DFT results

Crystal  Space group  System  Method  Result
aluminum tantalate (AlTaO₄)  I4₁md  Zr_Ta center, substitution level 1/6  r2SCAN meta-GGA  calculated largest gap near EF 3.209 eV; calculated occupied-unoccupied gap 0.000 eV
Cu2Ga2Se3S  I4/mmm  -  DFT (PBEsol)  ΔHf -0.30 eV atom⁻¹